Q: What does r2SCAN, under hydrostatic pressure give for lithium metasilicate (Li$_2$SiO$_3$) [C222$_1$]?
A: The bulk modulus B under hydrostatic conditions is 87 GPa.